| Compound | Symmetry | measured | Theory | Result |
|---|---|---|---|---|
| Ti₅Si₄ | P4₁2₁2 | density 4.25 g/cm³ (tetragonal) | r2SCAN meta-GGA | density ρ 4.30 g cm⁻³; formation energy ΔE_cp relative to the most competing phases -21 meV/atom; cohesive energy 5.50 eV per atom; total DOS at the Fermi energy 0.60 per eV per atom |
| CdGa₄Sb₄Se | Pmn2₁ | - | r2SCAN+rVV10 | density ρ 5.60 g cm⁻³; formation energy ΔE_cp relative to the most competing phases 7 meV/atom; cohesive energy 3.04 eV per atom |